First-principles data

crystal, symmetry, functional, crystallographic density D_x [g cm⁻³], decomposition energy (negative if stable) [meV atom⁻¹]
C6H8N10, P21/c, r2SCAN+D4, 1.59, 41